Calculated properties

LDA + Kubo-Greenwood on PBEsol geometries predicts that a random distribution of Ru on the Hf sublattice of hafnium nitride in Fm3̄m (6% of Hf sites, equivalent to 2.9 per 100 total lattice sites, no thermal vibrations, isotropic average) (remark: over 15% unsure, as the sampled cells differ; many defects may have changed form on relaxing) has a residual resistivity of 38.6 μΩ cm and a residual resistivity per defect concentration of 13 μΩ cm per % of sites.
r²SCAN on r²SCAN+rVV10 geometries gives a (0001) slab in vacuum with 7 cation layers cleaved from bulk wurtzite AlN (space group P6_3mc) (p(2×2), +P face capped with 3 OH⁻ and −P face with 3 H⁺, 1 Y on Al sites per 33 Å², dopants in the central layers) (remark: not checked against measurements) a solution energy (taking up rock-salt YN and giving off wurtzite AlN) of 2.679 eV per Y.
ωB97M-V//r²SCAN+rVV10 predicts that the reaction O-H* + Zr(NEtMe)4 → O-Zr(NEtMe)3* + HNEtMe (first ligand exchange) on hydroxylated hexagonal La₂O₃(0001) surface with 10.0 OH/nm² (surface cell area 1.20 nm²) (remark: not checked against measurements) has an adsorption energy before reaction (negative if bound) of -2.07 eV, a reaction energy (from the separated reactants to the separated products) of -2.43 eV, a reaction energy (from the separated reactants to the separated products, at the best site found) of -2.57 eV and a reaction energy (from the separated reactants to the adsorbed products, before desorption) of -2.25 eV.
PBEsol on HSE06 geometries predicts that a pair made of H at an interstitial site and substitutional S in cubic diamond (carbon) (charge 0, spin 1/2, about Cs symmetry, nucleus: C with 4 C at 1.52 to 1.60 Å, 2.77 Å from the atom with the most spin) has an isotropic ¹³C hyperfine coupling a of 22.8 MHz, an axial ¹³C hyperfine coupling b (A∥ = a + 2b) of 1.25 MHz and a net spin on the atom (in its Voronoi cell) of 0.012 electrons.
r²SCAN on HSE06 geometries gives a pair made of a substitutional Mg impurity at the Ga site and a substitutional Al impurity at the Ga site in monoclinic gallium oxide (charge +1, spin 1, on the Ga site with 6 O at a mean 2.00 Å and the Ga site with 6 O at a mean 2.00 Å, about C1 symmetry, nucleus: O with 2 Ga at 1.92 to 2.11 Å and 1 Mg at 2.14 Å, with the most spin) (remark: in a test radical the isotropic part was over 25% off the all-electron value) an isotropic ¹⁷O hyperfine coupling a of -46.8 MHz and an axial ¹⁷O hyperfine coupling b (A∥ = a + 2b) of -56.6 MHz.
transition-state theory with Eckart tunneling on PW6B95-D3(BJ)//ωB97X-D3(BJ) gives the gas-phase ligand exchange NbH3Cp2 + SiH2Cl2 → NbH2Cp2Cl + SiH3Cl (remark: not checked against measurements; part of the path wasn't followed, so the barrier may be higher) a log10 of the rate constant in cm³ molecule⁻¹ s⁻¹ (100 °C, high-pressure limit) of -25.3, a log10 of the rate constant in cm³ molecule⁻¹ s⁻¹ (200 °C, high-pressure limit) of -23.1, a log10 of the rate constant in cm³ molecule⁻¹ s⁻¹ (300 °C, high-pressure limit) of -21.6 and a log10 of the rate constant in cm³ molecule⁻¹ s⁻¹ (400 °C, high-pressure limit) of -20.6.
r²SCAN on HSE06 geometries predicts that Cd on Si's site in alpha-quartz SiO2 in P3221 (charge +2, spin 2, about C2 symmetry, nucleus: O with 2 Si at 1.59 to 1.64 Å, 2.48 Å from the atom with the most spin, mean of 2 alike) (remark: a lower, rearranged state exists; the ground state is unsure) has a quadrupole coupling eQVzz/h of ¹⁷O of -4.62 MHz and a net spin on the atom (in its Voronoi cell) of 0.080 electrons.
r²SCAN + harmonic transition-state theory gives a Si dangling bond (backed by two O and one Si) near the interface of SiO2 on Si(111) (1.4 Å into the amorphous SiO2 from interface 1, total charge +1, reaction: Si-H + H in a bond of the channel → bare Si + H2) (remark: one path at one site in one model; the reactants have a lower arrangement; only H's modes are counted; no tunnelling; the same calculation in HSE06 missed its lab check) a kinetic isotope effect on the forward rate, hydrogen over deuterium (at 125 °C) of 3.4 and a kinetic isotope effect on the forward rate, hydrogen over deuterium (at 400 °C) of 2.1.